Computed values

At the r2SCAN level, intermetallic LiMg$_8$Au$_6$(10$\bar{1}$0) (R$\bar{3}$) shows a work function of 3.8 eV. According to r2SCAN, with independent particles, intermetallic YAg$_3$ (I4/mmm) has a k (film, λ = 365 nm) of 1.79 and an index of refraction of the film at 365 nm of 1.93. According to TASK, half-Heusler CoGeNb has a calculated energy difference ΔE$_g$ between the smallest direct and fundamental band gaps in TASK of 0.47 eV. According to r2SCAN, the strontium zinc oxide SrZn$_2$O$_3$ (Immm) has an ion-clamped dielectric constant of 4.14, a minimum optical phonon frequency at q = 0 of 96 1/cm, a max. Gamma-point phonon frequency (incl. LO/TO splitting) of 647 1/cm, an average polar-mode frequency ⟨ω⟩ of 165 1/cm and a lowest principal value of static ε$_r$ of 13.13. According to r2SCAN, of the electrons alone, at long wavelengths, PoO2 (Fm-3m) has a real part of the refractive index of 2.730 and an optical birefringence of 0.000. According to r2SCAN, double perovskite AlCa$_2$O$_6$Ta(10$\bar{1}$) has a surface energy σ of 1.6 J/m². At the r2SCAN with the coupling to phonons level, the scandium zirconium nitride Sc$_2$ZrN$_3$ (Immm) shows an electronic heat capacity coefficient γ$_{el}$ (r2SCAN functional) of 3.62 mJ/(mol K²). According to linear response in r2SCAN, the niobium telluride Nb$_3$Te$_2$ (I4/mmm) has an electron-phonon coupling constant λ (r2SCAN) of 0.52. At the r2SCAN level, the strontium tin oxide SrSn$_2$O$_5$ (Pbam) shows a cell volume per atom of 14 A^3/atom. According to Boltzmann equation in the hybrid HSE06, tavorite-type vanadium fluorophosphate has a κ$_C$/(κ$_P$ + κ$_C$) at 300 K (phonon BTE, HSE06) of 5.10 % and an average phonon linewidth-to-frequency ratio at 300 K from the Boltzmann transport equation with HSE06 of 1.53 %. At the r2SCAN level, the zinc indium sulfide Zn$_5$In$_2$S$_8$ (I$\bar{4}$m2) shows a maximum directional lattice thermal conductivity at 300 K from the Boltzmann transport equation with r2SCAN of 10.39 W m-1 K-1. At the r2SCAN+rVV10 level, a (101) slab of calcium lead selenide Ca$_3$PbSe$_4$ (Pmmm) shows a surface energy σ of 0.7 J/m².